First-principles data

According to DFT-r2SCAN, regular As-As bond + 2 F, near the Al2O3/In0.5Ga0.5As(001) interface, As-terminated (1.2 Å inside the In0.5Ga0.5As from interface 1, where its top As-terminated (001) surface meets Al2O3) (remark: one site in one model; a metastable level in HSE06; the passivant doesn't stay bonded at the defect; the defect moves or rebonds away from this site; includes a wider rearrangement of the stack; the same calculation in HSE06 missed its lab check) has a thermodynamic charge transition level ε(-1/-2) referenced to the In0.5Ga0.5As valence band maximum of 0.17 eV.